Computed values

chromium tantalum oxide (CrTaO4) (Cmmm), Hf_Ta, 1 in 4 / PW91 (remark: doubtful: it includes the strain energy of another functional's geometry) / substitution energy -1.20 eV
tantalum germanide (TaGe2) (P3212), neutral V_Ta, 27-atom cell / rev-vdW-DF2 / density of states within about 0.4 eV of the Fermi level 0.340 states/eV per atom
VWS2Se2 (P3m1), neutral v_Se (next to 3 W), 24-atom cell / r2SCAN+rVV10 / density of states within about 0.4 eV of the Fermi level 0.186 states/eV per atom / spin polarisation near the Fermi level -34.74 % / net spin moment of the cell 3.638 μB / largest spin moment on one atom 0.978 μB
yttrium oxide (Y2O3), film, in (0001) orientation,, about 10 Å thick, with Ga for the outermost Y / PBEsol / ionization potential 6.44 eV
potassium zinc arsenide (K4ZnAs2) (R-3m), (11-20) surface, 11.4 Å film / PBEsol / electron affinity 2.30 eV
LaAlO3 (Imma), neutral La vacancy, 40-atom cell, from the pure elements / MACE-MPA-0 (machine-learned potential) / defect formation energy 11.42 eV
rock salt AgBr (001) surface (Fm-3m), 14.6 Å film / PBE / surface energy 0.11 J/m²
cadmium zinc oxide (CdZn2O3) (R3), N_O (site 2 of 4), 4.17% N / LDA (remark: doubtful: the moment doesn't fit the electron count, so bands are partly filled on this k-mesh) / net spin moment of the cell 0.628 μB / largest spin moment on one atom 0.082 μB
B2 AlRh (Pm-3m), Mo substituting for Al, 25% Mo / PBE / lattice constant a 3.051 Å / mean distance from the doped site to its 8 nearest neighbours 2.642 Å / change in volume per atom 4.959 %
B2 FeTi / PBEsol / lattice constant a 2.912 Å / density 6.973 g/cm³ / mean distance to the nearest neighbour 2.522 Å / mean distance from Fe to its 8 nearest neighbours 2.522 Å [observed: a = 2.978 Å (CsCl type, about 50 at% Fe), density = 6.5 g/cm³ (298 K, as-cast)]
ordered In0.5Ga0.5Se (R3m), two-dimensional crystal, 2 layers / r2SCAN+D3(BJ) (remark: doubtful) / electron affinity 4.08 eV
titanium iridium silicide (Ti3IrSi4) (Pm) / RPBE / density of states within about 0.4 eV of the Fermi level 0.557 states/eV per atom
copper indium scandium oxide (Cu2InScO4) (P-3m1), (11-20) surface, 6.5 Å film / PBEsol / electron affinity 3.95 eV
cadmium mercury zinc chloride (CdHgZn2Cl8), two-dimensional crystal / WC / calculated band gap 2.73 eV
Zr2CN (10-10) surface (R-3m), 3.8 Å film / PBEsol / work function 2.59 eV
TaNbC2 (C2/m), (100) surface, 15.7 Å film / PBE / mean distance to the nearest neighbour 2.176 Å / distance between the film's outermost nuclei 13.54 Å / shortest distance between two atoms 2.064 Å